Within r2SCAN+rVV10, the (001) surface of Li4O(OH)2 in I4/mmm is found to have a semilocal ionisation energy of 4.45 eV and a semilocal electron affinity of -0.07 eV.